| Formula | Symmetry | Functional | Result |
|---|---|---|---|
| Hf8C4N3 | C2/m, #12 | r2SCAN | density of states at the Fermi energy including spin-orbit interaction 0.21 per eV per atom; cohesive energy with SOC 7.61 eV per atom |
| V4MoMn3 | P4/mmm, #123 | r2SCAN | mean atomic volume 14 Å^3/atom |
| Na3Li2AtO6 | C2/m, #12 | r2SCAN | heat of formation -1.4 eV per atom |
| SrCaZn2 | Amm2, #38 | r2SCAN | 450 nm reflectance 59 %; 550 nm reflectance 65 %; 633 nm reflectance 71 %; 650 nm reflectance 73 % |
| RbCd2GaO4 | I-42m, #121 | r²SCAN shifted to the HSE06 gap | refractive index extrapolated to infinite wavelength 1.96; ion-clamped dielectric constant 3.83; refractive index at 589 nm 2.07; double refraction at long wavelengths 0.075; double refraction for 589 nm light 0.051; photon energy at which the direct absorption coefficient reaches 1 μm⁻¹ 2.44 eV |
| ScZn2 | P-62m | r2SCAN | 450 nm reflectance 50 %; 550 nm reflectance 61 %; 633 nm reflectance 59 %; 650 nm reflectance 59 % |
| Sc6Mg5Ge | Cmmm | r2SCAN | ρλ product along the least favorable axis 34.3 ×10⁻¹⁶ Ω m² |
| Ti3NbZn | C2/m | r2SCAN | elastic stiffness C11 172 GPa; elastic stiffness C12 50.7 GPa; elastic stiffness C13 82.1 GPa; elastic stiffness C22 179 GPa; elastic stiffness C23 105 GPa; elastic stiffness C33 167 GPa |